Computed values

compound	space group	functional	largest spin moment on one atom [μB]
Ba2UNiO6	Fm-3m, cubic	LMBJ	1.753